{"formula": "a 6-atom Al cluster on hydroxylated monoclinic HfO2(-111), with 2.3 terminal OH and 2.3 bridging OH per nm²", "xc": "r2SCAN+rVV10", "remark": "this method missed its lab check; reactions weren't searched for, so a lower one may exist", "ΔE (surface-bond-breaking vs lowest-energy intact configuration) [eV]": -0.82}
{"formula": "cluster of 3 Nb atoms on α-cristobalite SiO2(101) terminated by 2.4 OSi(CH3)3 and 2.4 OH groups per square nanometer", "xc": "r2SCAN+rVV10", "remark": "this method missed its lab check; reactions weren't searched for, so a lower one may exist", "ΔE (surface-bond-breaking vs lowest-energy intact configuration) [eV]": -3.18}